Computed values

| Crystal | System | Theory | Remark | Result |
|---|---|---|---|---|
| SiO2 (amorphous, densified) | one Ne atom, single-cell bottleneck, center-to-nearest-atom distance 1.93 Å in the pristine glass, closest approach 2.20 Å between Ne and O, evaluated at the transition state | r2SCAN+rVV10 | the glass is a bond-switching model | harmonic vibrational frequency of the guest's highest mode with the glass atoms frozen 390 cm-1; 2nd highest guest harmonic frequency in the frozen-host approximation 210 cm-1 |
| porous organosilica glass (SiCOH) with Me/Si = 2/3 (simulation cell: Si27C18O45H54) | one CO molecule, static, min.-energy site, 1 cell, d(center–nearest atom) = 2.65 Å in pristine glass, min. contact d(O···H) = 2.78 Å | r2SCAN+rVV10 | the glass is a bond-switching model | harmonic vibrational frequency of the guest's highest mode with the glass atoms frozen 2180 cm-1; 2nd highest guest harmonic frequency in the frozen-host approximation 110 cm-1; rigid-host harmonic frequency ω of guest mode 3 (in descending order of frequency) 80 cm-1; harmonic vibrational frequency of the guest's 4th highest mode with the glass atoms frozen 80 cm-1; harmonic vibrational frequency of the guest's 5th highest mode with the glass atoms frozen 60 cm-1; harmonic vibrational frequency of the guest's 6th highest mode with the glass atoms frozen 30 cm-1 |